We ran PBE+D4 on Cd2Cl3Br (space group P3m1) and found that its atomic volume is 26 Å3/atom.
We ran rev-vdW-DF2 on hafnium disulfide (HfS2) (space group P63mc) and found that its atomic volume is 22 Å3/atom.